Zr8Ni21 (P-1): calculated and measured properties

Band gap
- expt.: 0 eV (Ni21Zr8 type, a metal, no gap)
- calculated, r2SCAN: 0.00 eV